Calculated properties

| Compound | Symmetry | System | experimental value | Theory | Remark | εs |
|---|---|---|---|---|---|---|
| triclinic InB4PSb3As | P1 | - | - | r²SCAN | - | 13.9 |
| Sr5Se4Te | Immm | +2.4% uniaxial strain along [001] | - | PBEsol | - | 12.2 |
| monoclinic Au2Al2SSe3 | C2 | - | - | r²SCAN | - | 9.7 |
| Li4TeS3 | P1 | - | - | r²SCAN | - | 10.4 |
| monoclinic BaSiP2O8 | C2/m | ε_[010] = -1%, uniaxial | - | r²SCAN | - | 7.9 |
| tetragonal BaCaF4 | I4_1/amd | - | - | PBEsol | - | 9.6 |
| Ca3AsBrCl2 | P4/mmm | - | - | r²SCAN | - | 10.2 |
| rhombohedral perovskite KNbO3 | - | +2% equibiaxial strain in (11-20), other strain components zero | unstrained KNbO3 (Amm2): static permittivity 700 (293 K, approximate value) | r²SCAN | - | 22.7 |
| orthorhombic InGa2P3 | Cmc2_1 | ε_biax = -2.4% in the (100) plane | - | PBEsol | doubtful | 12.6 |
| tetragonal AlP | P4_2/mnm | ε_biax = +1.5% in the (100) plane | unstrained AlP (F-43m): static permittivity 9.8 (300 K) | r²SCAN | - | 9.5 |
| monoclinic TiO2 | C2/m | - | TiO2 (rutile, P42/mnm): static permittivity 173 (single crystal, along the principal crystal axis) | r²SCAN | - | 53.2 |
| AuAgS4 | P2/c | - | - | PBEsol | doubtful | 17.6 |
| GaPOS3 | P1 | -2.4% uniaxial strain along [001] | - | PBEsol | - | 8.0 |
| rhombohedral Rb3ScCl6 | R-3 | - | - | PBEsol | - | 6.5 |
| monoclinic HfSe2 | P2_1/c | - | HfSe2 (P-3m1): static permittivity 38.2 (in the basal plane, infrared reflectivity) | r2SCAN+D3(BJ)-ATM | doubtful | 22.4 |
| monoclinic InAl3As2Sb2 | Pm | - | - | PBEsol | doubtful | 13.9 |
| rhombohedral Ca2BiSbO6 | R3 | - | - | PBEsol | - | 18.8 |
| trigonal Na2SnF6 | P-31m | - | - | r2SCAN+D3(BJ)-ATM | - | 4.6 |
| ZrTiPt2Si2 | P-4m2 | - | - | PBEsol | doubtful | 21.9 |
| LaAlO3 | Imma | - | LaAlO3 (phase not stated): static permittivity 23.4 (microwave substrate) | PBEsol | - | 26.8 |
| InTaF6 | Fm-3m | - | - | r²SCAN | - | 9.0 |
| KSc2BiO6 | R3 | at 8 GPa | - | r²SCAN | - | 12.6 |
| La2AgAuO6 | Pm | - | - | r²SCAN | - | 14.2 |
| Na2CsNbO4 | I-42m | - | - | GAM | - | 7.0 |
| trigonal Al3PAs2 | P3m1 | - | - | PBEsol | - | 11.2 |
| 8H-SiC | P63mc | -3% uniaxial strain along [1-100] | unstrained SiC (phase not stated): static permittivity 9.72 (300 K) | PBEsol | - | 10.5 |
| trigonal NaIrS2 | P-3m1 | - | - | PBEsol | doubtful | 12.3 |
| ZrMo2O8 | Pmn21 | +2% uniaxial strain along [010] | - | r2SCAN+D3(BJ)-ATM | - | 11.4 |
| tetragonal LaAgMo2O8 | I-4 | ε_biax = -1.5% in the (001) plane | - | r²SCAN | - | 12.7 |
| MgAs2O6 | C2/m | on the lattice of MgV2O6 | - | PBEsol | - | 11.1 |
| tetragonal MgCd2Be2Te5 | I-4m2 | +2.25% shear deformation between [001] and [110] | - | PBEsol | - | 10.1 |
| chalcopyrite MgSiP2 | - | ε_[110] = -1%, uniaxial | - | r²SCAN | - | 10.0 |